First-principles data

Task: estimate the r²SCAN result for the (110) surface of Heusler Cu2HfAl (Fm-3m) (remark: on (110)).
Answer: kinetic barrier to dissociative adsorption of N2 gas with the r2SCAN meta-GGA 0.00 eV

Q: What does r²SCAN give for a (110)-oriented Ta5W3 surface (P4/mmm) (remark: on (110), with the saddle 1.99 eV below the gas)?
A: The kinetic barrier to dissociative adsorption of N2 gas with the r2SCAN meta-GGA is 0.00 eV.

Q: What does r²SCAN give for a (001)-oriented Hf4MnZn3 surface (P4/mmm) (remark: on the Hf side of (001), with the saddle 2.95 eV below the gas)?
A: The kinetic barrier to dissociative adsorption of N2 gas with the r2SCAN meta-GGA is 0.00 eV.

Q: What does r²SCAN give for the (10-11) surface of Ca2Zn15Al2 (R-3m) (remark: on (10−11), next to Al, Ca and Zn)?
A: The kinetic barrier to dissociative adsorption of N2 gas with the r2SCAN meta-GGA is 1.54 eV, the r2SCAN N2* dissociation barrier is 1.81 eV, the N2 dissociation TS energy (r2SCAN) is 1.542 eV and the EFS(N2 dissociation, adjacent fragments, r²SCAN) is -0.44 eV.

Task: estimate the r²SCAN result for a (100)-oriented inverse perovskite Sc3InN surface (remark: on the Sc2N side of (100), with the saddle 1.80 eV below the gas).
Answer: kinetic barrier to dissociative adsorption of N2 gas with the r2SCAN meta-GGA 0.00 eV